DFT results

Formula, Symmetry, Case, Functional, Result
monoclinic Tl4Sc2InLuSe8, C2/m, under 0.5 GPa, r2SCAN, maximum distance from Se to its first-shell neighbors 2.803 Å; relative volume change -1.048 %
monoclinic PdCo4Fe3, Pm, ε_biax = +1.5% in the (001) plane, PBEsol, net spin moment 1.87 μB per atom